When cubic NaSbF6 (Fm-3m) (uniaxial strain ε = +1.5% along [111]) is calculated with DFT (r2SCAN) (remark: doubtful), the shortest Na nearest-neighbour distance is 2.248 Å, the largest Na–ligand distance in the first coordination shell is 2.248 Å and the mean lateral strain ε_lat is -0.669 %.